Calculated properties

Compound, Symmetry, System, Method, Result
wurtzite-stannite silver zinc tin sulfide, -, -, DFT-PBEsol, incompressibility 65 GPa
BaSrF₂Cl₂, Imma, "uniaxial [001] strain of +1.5%, laterally clamped", TPSS, calculated minimum vertical band gap 5.932 eV
RuPt₂NiSi₂, R3̄m, in the CoPt₂NiSi₂ lattice, DFT (LDA), density of states within about 0.2 eV of the Fermi energy 0.898 states/eV per atom
LaMn₂Ge₂, I4/mmm, ferromagnetic (100) planes stacked antiferromagnetically, DFT-PBEsol, mass density 7.266 g/cc; mean nearest-neighbor separation 2.597 Å